DFT results

[r²SCAN+rVV10] wurtzite Al₀.₆₇Sc₀.₃₃N(0001) capacitor with short-circuited Mo(110) electrodes, 8 cation planes thick, ordered alloy with zigzag chains of the rarer cation, bcc Mo strained to fit the film, abrupt single-domain model, with 1 N removed and 1 O added for each outermost cation at its top interface, polarized away from the top interface, at the interface that the polarization points toward (remark: not checked against measurements): interfacial Sc–Mo contact density (Sc in the film, Mo in the electrode) = 16.9 per nm², d_min(Sc_film–Mo_electrode) = 2.77 angstrom, mean interfacial bond length between film Sc and electrode Mo = 3.46 angstrom